Computed values

a Wulff-shaped particle of tetragonal (P42/nmc) HfO2 (bare, from bulk and surface energies alone) was studied in PBEsol on r2SCAN+rVV10 geometries (remark: the same calculation in r2SCAN+rVV10 missed its lab check; rough under about 2 nm), where its equivalent sphere diameter below which it is more stable than the monoclinic (P21/c) phase (at that phase's density) equals 0.86 nm.

Within PBEsol on r2SCAN+rVV10 geometries, a Wulff-shaped particle of cubic P-43m ZrO2 (bare, from bulk and surface energies alone) (remark: the same calculation in r2SCAN+rVV10 missed its lab check; rests on films that keep their phase only while their symmetry is held; rough under about 2 nm) is found to have an equivalent sphere diameter below which it is more stable than the monoclinic (P21/c) phase (at that phase's density) of 0.72 nm.